Computed values

| Crystal | Case | Method | Remark | Activation barrier (from the adsorbed state) [eV] | Transition-state energy (relative to the separated reactants) [eV] | Reverse barrier (from the adsorbed products) [eV] | Overall barrier (largest rise from any state to a later one, desorption included) [eV] |
|---|---|---|---|---|---|---|---|
| amorphous SiO2 with 4.1 F/nm² | ligand transfer F* + HI → I* + HF, which hands I to a top Si atom (originally bonded to 3 O and 1 F), A = 1.45 nm² per surface cell | RPBE//r2SCAN+rVV10 | r2SCAN+rVV10 missed its lab check on barriers; one patch of a glass that a learned potential made; the surface is metastable, as it has a lower form | 1.57 | 2.00 | 1.25 | 2.00 |